{"compound": "tetragonal Al3Hf", "space_group": "No. 139", "system": "free-standing 1.17 nm thick (112) film, D022 structure, 5 atomic layers", "method": "PBEsol on rescaled r2SCAN geometries", "density of states at the Fermi level [states/(eV atom)]": 0.423}
{"compound": "orthorhombic nickel monosilicide (NiSi)", "space_group": "No. 62", "system": "randomly placed Zr atoms on Si sites, 12.0 per 100 lattice sites, or 24% of the Si sites", "method": "r2SCAN on PBEsol geometries", "remark": "the lattice partly rebuilt itself on relaxing; a cell changed shape, which a film might not allow; not fully relaxed", "density of states at the Fermi level [states/(eV atom)]": 0.42}
{"compound": "amorphous Ni54Al36N10", "system": "melt-quenched, begun with parallel moments", "method": "DFT (PBEsol)", "remark": "a learned potential made the glass", "N(E_F) [states/(eV atom)]": 0.55}
{"compound": "Ru65Mo35 in amorphous form", "system": "melt-quenched", "method": "r2SCAN on PBEsol geometries", "remark": "a learned potential made the glass", "N(E_F) [states/(eV atom)]": 0.86}
{"compound": "cubic tantalum carbide (TaC)", "space_group": "No. 225", "system": "randomly placed Cu atoms on Ta sites, 2.9 per 100 lattice sites, or 6% of the Ta sites", "method": "LDA on PBEsol geometries", "density of states at the Fermi level [states/(eV atom)]": 0.29}
{"compound": "cubic OsAl", "space_group": "No. 221", "system": "free-standing 0.43 nm thick (111) film, 5 atomic layers, both faces Al-terminated", "method": "PBEsol + non-self-consistent spin-orbit coupling on rescaled r2SCAN geometries", "remark": "functionals differ widely on its moments", "density of states at the Fermi level [states/(eV atom)]": 0.845}
{"compound": "cubic ruthenium aluminide (RuAl)", "space_group": "No. 221", "system": "randomly placed Zr atoms on Al sites, 6.1 per 100 lattice sites, or 12% of the Al sites", "method": "LDA on PBEsol geometries", "density of states at the Fermi level [states/(eV atom)]": 0.82}
{"compound": "tetragonal copper dialuminide (CuAl2)", "space_group": "No. 140", "system": "randomly placed Zr atoms on Al sites, 11.9 per 100 lattice sites, or 18% of the Al sites", "method": "DFT (PBEsol)", "remark": "many defects may have changed form on relaxing", "density of states at the Fermi level [states/(eV atom)]": 0.42}
{"compound": "cubic nickel disilicide (NiSi2)", "space_group": "No. 225", "system": "randomly placed Co atoms on Ni sites, 2.9 per 100 lattice sites, or 9% of the Ni sites", "method": "LDA on PBEsol geometries", "density of states at the Fermi level [states/(eV atom)]": 0.25}
{"compound": "cubic scandium trialuminide (Al3Sc)", "space_group": "No. 221", "system": "randomly placed Mo atoms on Sc sites, 5.8 per 100 lattice sites, or 23% of the Sc sites", "method": "r2SCAN on PBEsol geometries", "density of states at the Fermi level [states/(eV atom)]": 0.37}
{"compound": "AuAl2", "space_group": "Fm-3m", "system": "free-standing 0.48 nm diameter [100] nanowire, 6 atoms per repeat, as Al4Au2", "method": "PBEsol on rescaled r2SCAN geometries", "density of states at the Fermi level [states/(eV atom)]": 0.601}
{"compound": "hexagonal Al3Ir", "space_group": "No. 194", "system": "free-standing 1.07 nm thick (11-20) film, 5 atomic layers", "method": "PBEsol + non-self-consistent spin-orbit coupling on rescaled r2SCAN geometries", "density of states at the Fermi level [states/(eV atom)]": 0.264}
{"compound": "cubic cobalt disilicide (CoSi2)", "space_group": "No. 225", "system": "randomly placed S atoms on Si sites, 2.9 per 100 lattice sites, or 4% of the Si sites", "method": "LDA on PBEsol geometries", "density of states at the Fermi level [states/(eV atom)]": 0.31}
{"compound": "cubic triniobium aluminide (Nb3Al)", "space_group": "No. 223", "system": "free-standing 0.92 nm diameter [110] nanowire, 28 atoms per repeat, as Al7Nb21", "method": "r2SCAN meta-GGA", "remark": "magnetic here, unlike the bulk, perhaps spuriously; functionals differ widely on its moments", "density of states at the Fermi level [states/(eV atom)]": 0.494}
{"compound": "TiSi2", "space_group": "Fddd", "system": "randomly placed Nb atoms on Ti sites, 2.9 per 100 lattice sites, or 9% of the Ti sites", "method": "DFT (PBEsol)", "density of states at the Fermi level [states/(eV atom)]": 0.35}
{"compound": "cubic nickel monoaluminide (NiAl)", "space_group": "No. 221", "system": "randomly placed Mg atoms on Al sites, 25.0 per 100 lattice sites, or 50% of the Al sites", "method": "DFT (PBEsol)", "density of states at the Fermi level [states/(eV atom)]": 0.50}